According to rev-vdW-DF2, the reaction HCO* → CH* + O* on Co/Si-terminated CoSi2(110) (remark: not checked against measurements) has an energy of reaction with all species adsorbed separately of -1.52 eV. According to DD-PBE0, nitrogen substituting for oxygen in amorphous indium gallium zinc oxide (In:Ga:Zn = 3:2:1) (at an O site originally bonded to Ga at 1.88 Å, Ga at 1.89 Å, In at 2.25 Å, In at 2.29 Å) (remark: a learned potential made the glass; not checked against measurements, and a related check on crystals missed; one site in one model) has an O-vacancy filling reaction energy vs. ½N2 (q_empty = 0, q_filled = -1, EF at CBM, favorable below zero) of -0.33 eV and an O-vacancy filling reaction energy vs. ½N2 (q_empty = +2, q_filled = -1, EF at CBM, favorable below zero) of -1.48 eV. According to ωB97M-V/SMD//B3LYP-D4, the GeH(GeH3)F-GeH3 + F⁻ reaction in water (Ge-Ge cleavage, Ge cluster model) (3 further explicit waters, etchant at 1 mol/L, associative path) (remark: this method missed its lab check; in ωB97M-V/SMD it lies below a neighboring minimum, so is no barrier from that side) has a Gibbs energy of the second transition state relative to the separated reactants (Ge-O forms and Ge-Ge breaks, 25 °C) of 117.4 kJ/mol. According to HSE06 on r²SCAN+rVV10 geometries, wurtzite Ga0.75Sc0.25N alloyed with Lu at 12.5% of the cation sites (stress-free, one quasi-random Ga30Sc12Lu6N48 cell, lowest unconstrained path found for polarization reversal in 48 formula units) has a computed energy band gap (at the transition state) of 3.04 eV.